InGaS2, sheet, two layers, parallel, S over a hollow / PBE+D3 (remark: doubtful) / ionisation energy: 6.31 eV
PdPtTe4 (P2/m, monoclinic) / DFT (PBEsol) / heat of formation: -0.39 eV/atom
Y2MnNiCo2 (Pmma), 1 + 1 superlattice / r2SCAN meta-GGA (remark: doubtful: it includes the strain energy of another functional's geometry) / heat of formation: -0.11 eV/atom
Pt2GeSi (Pmn2_1, orthorhombic) / PW91 / mean atomic volume: 16.4 Å^3/atom